YSc₂AlN₄ (No. 65) by LDA (remark: doubtful: it includes the strain energy of another functional's geometry) -> formation energy referenced to the Cmmm phases of YSc₃N₄ and YAl₃N₄ 20.49 meV per atom